First-principles data

Task: estimate the DFT-r2SCAN result for Y27PN26 in Fm-3m.
Answer: Debye mean of the sound speeds 5.10 km/s, highest sound speed in any direction 7.56 km/s, lowest sound speed in any direction 4.57 km/s, acoustic impedance of a polycrystal 43.3 MRayl and least lattice thermal conductivity at 300 K by Cahill's model 1.23 W/(m K)

Q: What does r2SCAN+rVV10 give for Mn2TaSe6 in R-3?
A: The largest atomic moment is 3.58 μB, the magnetisation is 0.41 T, the size of the spin polarisation at Fermi level is 100 % and the lead of parallel spins over the best other order is 14 meV per magnetic atom.

Q: What does DFT-r2SCAN give for an Y15Ag16RhSe32(-111) slab in P1?
A: The surface energy is 0.6 J/m².

Q: What does DFT-HSE06 give for Sr23SnNb4O32 in Cm?
A: The calculated band gap is 1.1 eV.

Task: estimate the r2SCAN+rVV10 result for MnHf3S8 in R-3m.
Answer: largest atomic moment 3.07 μB, magnetisation 0.00 T and lead of parallel spins over the best other order -11 meV per magnetic atom

Q: What does DFT-r2SCAN give for Zr2TcRu in Fm-3m?
A: The elongation of the equilibrium shape is 1, the flatness of the equilibrium shape is 1, the mean surface energy of the equilibrium shape is 2.552 J/m², the formation energy of a 5 nm particle is -0.252 eV per atom and the sphericity of the equilibrium shape is 0.98.

Q: What does DFT-r2SCAN give for the (010) surface of Fe2B7 in Pbam?
A: The adsorption energy of H by r2SCAN is -1.17 eV, the adsorption energy of CO by r2SCAN is -1.72 eV and the adsorption energy of H less that of CO by r2SCAN is 0.55 eV.

Task: estimate the DFT-r2SCAN result for WC-type NbN.
Answer: density 8.17 g/cm³, energy above competing phases 7 meV/atom, cohesive energy 6.93 eV/atom and states at Fermi level 0.08 per eV per atom
Measurements on NbN (hexagonal) find a density of 8.4 g/cm³. Measurements on NbN (phase not stated) find a cohesive energy of 7.51 eV per atom.

Task: estimate the DFT-HSE06 result for Ba3FeNb2O9 in P-3m1.
Answer: calculated band gap 1.3 eV

Task: estimate the r2SCAN+rVV10 result for an In4BiTe2(301) slab in I41/amd (remark: perhaps lowered by a distortion).
Answer: surface energy 0.4 J/m²

Q: What does r2SCAN+rVV10 give for Cd5TeS4 in P3m1?
A: The bulk modulus is 57 GPa.

Q: What does r2SCAN+rVV10 give for Ga4SnSb2Te in I-42m?
A: The density is 5.51 g/cm³, the energy above competing phases is 21 meV/atom and the cohesive energy is 3.15 eV/atom.

Q: What does DFT-r2SCAN give for SrCu4In2 in I4/mcm?
A: The shear modulus is 26 GPa and the Young's modulus is 70 GPa.

Task: estimate the DD-r2SCANH result for V2O5 in Pnma.
Answer: excess of the least direct gap over the band gap by DD-r2SCANH 0.16 eV

Task: estimate the the study of adsorption in HSE06+D4 (starting from r2SCAN's structures) result for a MgZn3O4(010) slab in Pmn21 (slab: large).
Answer: adsorption energy of CO by HSE06+D4 -0.49 eV

Q: What does DFT-r2SCAN give for a Ta5W4(001) slab in I4/mmm?
A: The work function is 4.0 eV.

Q: What does r2SCAN+U give for Ca15Cu16MgO32 in I4/mmm?
A: The magnetic moment is 0.0 μB per atom.

Q: What does DFT-r2SCAN give for Nb4C2P in Cmcm?
A: The density is 7.54 g/cm³, the energy above competing phases is 61 meV/atom, the cohesive energy is 7.08 eV/atom and the states at Fermi level is 0.45 per eV per atom.

Task: estimate the DFT-r2SCAN result for Rb3Hg2Cl2F5 in I4/mmm.
Answer: formation energy -2.1 eV per atom

Q: What does r2SCAN+rVV10 give for CrSe2 in P-3m1?
A: The density is 5.73 g/cm³, the energy above competing phases is 44 meV/atom, the cohesive energy is 3.69 eV/atom and the states at Fermi level is 0.50 per eV per atom.

Task: estimate the the study of doping limits (r2SCAN+rVV10, against HSE06's band edges) result for ThTiO4 in I41/amd.
Answer: p-type doping limit above the valence-band top 1.19 eV

Q: What does DFT-r2SCAN give for the (10-10) surface of hexagonal Mn3Ge in P63/mmc?
A: The work function is 4.2 eV.

Task: estimate the DFT-HSE06 result for C5H3NI2 in Fmm2.
Answer: calculated band gap 3.9 eV

Q: What does r2SCANh give for Ba2PO3N in Pnma?
A: The calculated band gap is 4.8 eV.

Q: What does DFT-r2SCAN give for ZrNb2Tc in Immm?
A: The shear modulus is 72 GPa and the Young's modulus is 190 GPa.

Task: estimate the r2SCAN+rVV10 result for ZnMnIn4S8 in Cm.
Answer: formation energy -0.8 eV per atom

Task: estimate the the study of a defect (r2SCAN, against HSE06's band edges) result for Rh on Sc's site in Sc3RhO6 in R-3.
Answer: defect's formation energy in mid-gap, under the growth that favours it 0.95 eV and defect's formation energy in mid-gap on its cheapest site, under the growth that favours it 0.95 eV

Q: What does DFT-r2SCAN give for the (013) surface of CaLa3O4Se3 in Amm2 (remark: on the second side of (013), next to La and O)?
A: The barrier to splitting adsorbed H2 in r2SCAN is 0.57 eV, the barrier to splitting gaseous H2 in r2SCAN is 0.504 eV, the energy of H2's fragments side by side in r2SCAN is 0.13 eV and the transition-state energy for splitting H2 in r2SCAN is 0.50 eV.

Q: What does r2SCAN+rVV10 give for LuBi(BO3)2 in R-3?
A: The density is 6.94 g/cm³, the energy above competing phases is 22 meV/atom and the cohesive energy is 6.38 eV/atom.

Q: What does r2SCAN+U give for KV3O7 in C2/m (remark: the magnetic order is undecided)?
A: The magnetic moment is 0.2 μB per atom.

Task: estimate the r2SCAN, without spin-orbit coupling, averaged at 300 K, over all directions result for MgSnP2 in I-42d.
Answer: mean hole mass 0.62 mₑ

Q: What does DFT-HSE06 give for AgSe2 in Pa-3?
A: The calculated band gap is 0.0 eV.